Computed values

When a sheet of SrMg2I6 (C2/m) (1 layer) is calculated with HSE06+D3, the calculated smallest direct gap is 4.609 eV.